DFT results

amorphous form of InGaZnO₄, O atom (bonded to 1 In, 1 Ga and 2 Zn; 3.80 Å from the defect) at interstitial H (charge -1; as a hydroxyl; nearest metals Zn at 2.4 Å, Ga at 2.5 Å, Ga at 2.7 Å, Zn at 2.9 Å and Zn at 2.9 Å) by LAK on r²SCAN geometries (remark: such values missed their lab check; a learned potential made the glass; it may ionize in a larger cell; metals trap two of the electrons, and in HSE06 such forms are almost never as stable as charge +1) => ¹⁷O quadrupole coupling C_Q (eQV_zz/h) -3.31 MHz
amorphous In-Ga-Zn oxide (In:Ga:Zn = 3:1:2), O atom (bonded to 2 In, 1 Ga and 1 Zn; 2.77 Å from the defect) at an O vacancy holding one H (charge -1; as H on metal; the missing O was bonded to 2 In and 2 Zn; nearest metals In at 1.3 Å, In at 1.7 Å, In at 2.8 Å, Zn at 3.8 Å and Ga at 3.8 Å) by DFT-r2SCAN (remark: such values missed their lab check; a learned potential made the glass; metals trap two of the electrons, and in HSE06 such forms are almost never as stable as charge +1) => ¹⁷O quadrupole coupling C_Q (eQV_zz/h) 1.43 MHz, electric-field-gradient (EFG) asymmetry η 0.51
non-crystalline In–Ga–Zn oxide with [In]:[Ga]:[Zn] = 1:1:2, O atom (bonded to 1 In and 2 Ga; 3.52 Å from the defect) at an O vacancy holding one H (charge +1; as H on metal; the missing O was bonded to 1 In, 1 Ga and 2 Zn; nearest metals Zn at 1.9 Å, Zn at 1.9 Å, In at 2.3 Å, Ga at 2.9 Å and Ga at 3.6 Å) by DFT-r2SCAN (remark: such values missed their lab check; a learned potential made the glass) => ¹⁷O quadrupole coupling C_Q (eQV_zz/h) 4.04 MHz, electric-field-gradient (EFG) asymmetry η 0.87
amorphous In-Ga-Zn oxide (In:Ga:Zn = 4:2:3), O atom (bonded to 2 In and 1 Ga; 2.67 Å from the defect) at interstitial H (charge -1; as H on metal; nearest metals Ga at 1.6 Å, Zn at 2.0 Å, In at 2.7 Å, Zn at 3.0 Å and Zn at 3.3 Å) by LAK on r²SCAN geometries (remark: such values missed their lab check; a learned potential made the glass; usually not the lowest form at this charge) => ¹⁷O quadrupole coupling C_Q (eQV_zz/h) 4.87 MHz
non-crystalline In–Ga–Zn oxide with [In]:[Ga]:[Zn] = 5:1:3, O atom (bonded to 3 In and 1 Zn; 3.94 Å from the defect) at interstitial H (charge +1; as a hydroxyl; nearest metals Zn at 2.3 Å, In at 2.6 Å, In at 2.7 Å, In at 2.7 Å and Zn at 3.0 Å) by DFT-r2SCAN (remark: such values missed their lab check; a learned potential made the glass) => ¹⁷O quadrupole coupling C_Q (eQV_zz/h) -2.23 MHz, electric-field-gradient (EFG) asymmetry η 0.77
amorphous Ga2O3, O atom (bonded to 3 Ga; 3.56 Å from the defect) at an O vacancy holding two H (charge +2; as one H on metal and a hydroxyl; the missing O was bonded to 3 Ga; nearest metals Ga at 1.8 Å, Ga at 1.9 Å, Ga at 2.2 Å, Ga at 2.8 Å and Ga at 2.9 Å) by DFT-r2SCAN (remark: such values missed their lab check; a learned potential made the glass) => ¹⁷O quadrupole coupling C_Q (eQV_zz/h) 6.01 MHz, electric-field-gradient (EFG) asymmetry η 0.08
non-crystalline In–Ga–Zn oxide with [In]:[Ga]:[Zn] = 10:1:1, O atom (bonded to 3 In and 1 Zn; 2.83 Å from the defect) at an O vacancy (charge +2; the missing O was bonded to 2 In and 1 Zn; nearest metals In at 2.1 Å, Zn at 2.2 Å, In at 2.6 Å, In at 3.3 Å and In at 3.4 Å) by LAK on r²SCAN geometries (remark: such values missed their lab check; a learned potential made the glass) => ¹⁷O quadrupole coupling C_Q (eQV_zz/h) 1.45 MHz
non-crystalline In–Ga–Zn oxide with [In]:[Ga]:[Zn] = 2:2:1, O atom (bonded to 1 In and 2 Ga; 3.00 Å from the defect) at interstitial H (charge -1; as H on metal; nearest metals Zn at 1.7 Å, Ga at 1.7 Å, Ga at 3.1 Å, Ga at 3.4 Å and Zn at 3.5 Å) by DFT-r2SCAN (remark: such values missed their lab check; a learned potential made the glass; usually not the lowest form at this charge) => ¹⁷O quadrupole coupling C_Q (eQV_zz/h) 5.37 MHz, electric-field-gradient (EFG) asymmetry η 0.57
amorphous form of In₂O₃, O atom (bonded to 4 In; 2.73 Å from the defect) at an O vacancy holding two H (charge 0; as two H on metals; the missing O was bonded to 4 In; nearest metals In at 2.0 Å, In at 2.1 Å, In at 2.9 Å, In at 3.2 Å and In at 3.6 Å) by DFT-r2SCAN (remark: such values missed their lab check; a learned potential made the glass; the structure isn't a minimum in HSE06) => ¹⁷O quadrupole coupling C_Q (eQV_zz/h) -2.13 MHz, electric-field-gradient (EFG) asymmetry η 0.71
non-crystalline In–Ga–Zn oxide with [In]:[Ga]:[Zn] = 3:1:1, O atom (bonded to 1 In and 2 Ga; 3.74 Å from the defect) at interstitial H (charge -1; as H on metal; nearest metals In at 1.8 Å, Ga at 1.9 Å, In at 2.8 Å, In at 3.0 Å and In at 3.2 Å) by LAK on r²SCAN geometries (remark: such values missed their lab check; a learned potential made the glass; usually not the lowest form at this charge) => ¹⁷O quadrupole coupling C_Q (eQV_zz/h) 4.80 MHz
a-InGaO (In:Ga = 1:1), O atom (bonded to 3 In and 1 Ga; 2.67 Å from the defect) at an O vacancy holding one H (charge +1; as H on metal; the missing O was bonded to 3 In and 1 Ga; nearest metals Ga at 1.9 Å, In at 2.2 Å, In at 2.5 Å, In at 2.8 Å and In at 3.2 Å) by LAK on r²SCAN geometries (remark: such values missed their lab check; a learned potential made the glass) => ¹⁷O quadrupole coupling C_Q (eQV_zz/h) -1.40 MHz
non-crystalline In–Ga–Zn oxide with [In]:[Ga]:[Zn] = 1:3:6, O atom (bonded to 4 Zn; 3.22 Å from the defect) at an O vacancy (charge +2; the missing O was bonded to 2 Ga and 1 Zn; nearest metals Ga at 1.8 Å, Zn at 2.0 Å, Ga at 2.7 Å, Zn at 3.0 Å and Zn at 3.5 Å) by HSE06 on r²SCAN geometries (remark: such values missed their lab check; a learned potential made the glass; includes a lasting rearrangement of the glass) => ¹⁷O quadrupole coupling C_Q (eQV_zz/h) 1.61 MHz
a-InZnO (In:Zn = 1:1), O atom (bonded to 2 In and 2 Zn; to 1 In and 2 Zn without the defect; 2.62 Å from the defect) at interstitial H (charge -1; as H on metal; nearest metals In at 1.8 Å, Zn at 2.3 Å, Zn at 2.6 Å, Zn at 2.7 Å and In at 3.2 Å) by DFT-r2SCAN (remark: such values missed their lab check; a learned potential made the glass; usually not the lowest form at this charge) => ¹⁷O quadrupole coupling C_Q (eQV_zz/h) 1.81 MHz, electric-field-gradient (EFG) asymmetry η 0.14
non-crystalline In–Ga–Zn oxide with [In]:[Ga]:[Zn] = 2:1:1, O atom (bonded to 3 In and 1 Zn; 3.09 Å from the defect) at interstitial H (charge -1; as H on metal; nearest metals In at 1.7 Å, Zn at 2.3 Å, Ga at 3.0 Å, In at 3.4 Å and In at 3.4 Å) by LAK on r²SCAN geometries (remark: such values missed their lab check; a learned potential made the glass; usually not the lowest form at this charge) => ¹⁷O quadrupole coupling C_Q (eQV_zz/h) -2.28 MHz
a-InZnO (In:Zn = 1:2), O atom (bonded to 3 In and 1 Zn; 2.97 Å from the defect) at an O vacancy (charge +2; the missing O was bonded to 3 In and 2 Zn; nearest metals Zn at 2.2 Å, In at 2.4 Å, In at 2.4 Å, Zn at 2.4 Å and In at 2.6 Å) by LAK on r²SCAN geometries (remark: such values missed their lab check; a learned potential made the glass) => ¹⁷O quadrupole coupling C_Q (eQV_zz/h) 1.49 MHz
non-crystalline In–Ga–Zn oxide with [In]:[Ga]:[Zn] = 1:3:2, O atom (bonded to 2 Ga and 1 Zn; to 1 In, 2 Ga and 1 Zn without the defect; 1.71 Å from the defect) at an O vacancy holding two H (charge +2; as one H on metal and a hydroxyl; the missing O was bonded to 1 Ga and 3 Zn; nearest metals Ga at 1.7 Å, Zn at 2.1 Å, Zn at 2.2 Å, Zn at 2.7 Å and Ga at 3.0 Å) by HSE06 on r²SCAN geometries (remark: such values missed their lab check; a learned potential made the glass; includes a lasting rearrangement of the glass) => ¹⁷O quadrupole coupling C_Q (eQV_zz/h) 3.38 MHz